- SnSi5 (tin silicide) (No. 156): DFT-r2SCAN (remark: doubtful: the gap is so narrow that the bands may be inverted) electron effective mass m* 0.29 m_0
- Sr2PdTeO6 (No. 87): DFT-PBEsol electron effective mass m* 1.32 m_0
- BaSrTi2O6 (BST50) (No. 160), +2% biaxial strain in the (0001) plane: DFT-PBEsol electron effective mass m* 1.11 m_0
- In6GaAlN8 (indium gallium aluminum nitride) (No. 6), at 12 GPa: DFT-PBE (remark: doubtful: the gap is so narrow that the bands may be inverted) electron effective mass m* 0.05 m_0
- Al6PAs3Sb2 (P3m1), -0.8% biaxial strain in the (10-10) plane: DFT-PBE electron effective mass m* 0.15 m_0
- LuNbO4 (P-4m2): rSCAN (remark: doubtful) electron effective mass m* 0.68 m_0
- ZrGeSi2O8 (No. 12), at 2 GPa: DFT-r2SCAN electron effective mass m* 1.11 m_0
- KMgSb (potassium magnesium antimonide) (No. 129), -3% biaxial strain in the (001) plane: rSCAN electron effective mass m* 0.18 m_0
- otavite (cadmium carbonate), +3% biaxial strain in the (0001) plane: RPBE electron effective mass m* 0.54 m_0
- YScLa2O6 (yttrium scandium lanthanum oxide) (No. 14): DFT-PBE electron effective mass m* 1.53 m_0
- Mg2ZnO3 (magnesium zinc oxide) (No. 71), +4.5% biaxial strain in the (001) plane, other dimensions held: DFT-PBEsol electron effective mass m* 0.26 m_0
- PbHgSe2, sheet, -1.5% biaxial strain in its plane: DFT-PBEsol electron effective mass m* 0.08 m_0